{"compound": "pyridine(ads) on the bare (110) facet of W", "system": "intact molecule, surface coverage 0.88 nm^-2", "method": "r2SCAN+rVV10", "shortest bond from adsorbate C to surface W [Å]": 2.19, "shortest bond from adsorbate H to surface W [Å]": 2.22, "shortest bond from adsorbate N to surface W [Å]": 2.08, "largest change in C-N bond length on adsorption [Å]": 0.081, "largest change in C-C bond length on adsorption [Å]": 0.071, "largest change in C-H bond length on adsorption [Å]": 0.031}